Within r²SCAN, a neutral O vacancy in rutile GeO2 in P42/mnm (48-atom cell) is found to have an average displacement of first-nearest-neighbor atoms away from the defect site of -0.016 Å and a greatest distance moved by any host atom of 0.165 Å. Within GGA-PBEsol, the neutral Sb vacancy (Vac_Sb) in half-Heusler VCoSb (24 atoms/cell) is found to have an average displacement of first-nearest-neighbor atoms away from the defect site of -0.110 Å and a greatest distance moved by any host atom of 0.167 Å. Within GGA-PBEsol, the neutral Si vacancy (V_Si) in willemite-II Si3N4 (28 atoms/cell) is found to have an average displacement of first-nearest-neighbor atoms away from the defect site of 0.123 Å and a greatest distance moved by any host atom of 0.161 Å. Within DFT-LDA, a neutral Pb-on-Bi antisite (site 2 of 2) in PbBi2ZrO6 in R3 (30-atom cell) is found to have an average displacement of first-nearest-neighbor atoms away from the defect site of 0.136 Å and a greatest distance moved by any host atom of 0.264 Å. A neutral P antisite on the As site (P_As) in Al4P3As in Amm2 (biaxial ε∥ = -1.2% on (001), 32 atoms/cell) was studied in DFT-LDA, where its average displacement of first-nearest-neighbor atoms away from the defect site equals -0.058 Å and its greatest distance moved by any host atom equals 0.061 Å. The neutral Ti vacancy (V_Ti) in titanium molybdenum selenide TiMoSe4 in P-6m2 (24 atoms/cell) was studied in PBE+D3(BJ), where its average displacement of first-nearest-neighbor atoms away from the defect site equals -0.013 Å and its greatest distance moved by any host atom equals 0.054 Å. Within rev-vdW-DF2, the neutral W vacancy (V_W) in tungsten molybdenum telluride WMoTe4 in P-6m2 (24 atoms/cell) is found to have an average displacement of first-nearest-neighbor atoms away from the defect site of -0.079 Å and a greatest distance moved by any host atom of 0.129 Å. The neutral Co vacancy (V_Co) in Fe4Co intermetallic in I4/m (25 atoms/cell) was studied in GGA-PBE, where its average displacement of first-nearest-neighbor atoms away from the defect site equals -0.083 Å and its greatest distance moved by any host atom equals 0.084 Å. A neutral Al antisite on the P site (Al_P) (site 5 of 6) in gallium aluminum phosphide GaAl5P6 in P3m1 (36 atoms/cell) was studied in GGA-PBEsol, where its average displacement of first-nearest-neighbor atoms away from the defect site equals 0.124 Å and its greatest distance moved by any host atom equals 0.241 Å. The neutral S vacancy (V_S) (site 2 of 2) in Sn2S3Se in Ima2 (24 atoms/cell) was studied in GGA-PBE, where its average displacement of first-nearest-neighbor atoms away from the defect site equals 0.120 Å and its greatest distance moved by any host atom equals 0.437 Å. Within GGA-PBEsol, a neutral Li antisite on the Zn site (Li_Zn) in Nowotny–Juza LiZnP (24 atoms/cell) is found to have an average displacement of first-nearest-neighbor atoms away from the defect site of 0.029 Å and a greatest distance moved by any host atom of 0.039 Å. Within GGA-PBEsol, a neutral W antisite on the Mo site (W_Mo) in WMoGeSi3 in Amm2 (36 atoms/cell) is found to have an average displacement of first-nearest-neighbor atoms away from the defect site of 0.003 Å and a greatest distance moved by any host atom of 0.007 Å. Within GGA-PBEsol, a neutral Be vacancy (12-fold site) in Be12Ti in C2/m (26-atom cell) is found to have an average displacement of first-nearest-neighbor atoms away from the defect site of 0.011 Å and a greatest distance moved by any host atom of 0.120 Å. A neutral Ta vacancy in ZrTaCN in P3m1 (36-atom cell) was studied in GGA-PBE, where its average displacement of first-nearest-neighbor atoms away from the defect site equals 0.105 Å and its greatest distance moved by any host atom equals 0.149 Å. Within r²SCAN, a neutral Al vacancy in AlTaO4 in C2/m (36-atom cell) is found to have an average displacement of first-nearest-neighbor atoms away from the defect site of 0.152 Å and a greatest distance moved by any host atom of 0.437 Å. Within GGA-PBE, a neutral P antisite on the In site (P_In) (site 1 of 6) in In3PAsSb in Pm (24 atoms/cell) is found to have an average displacement of first-nearest-neighbor atoms away from the defect site of -0.110 Å and a greatest distance moved by any host atom of 0.151 Å.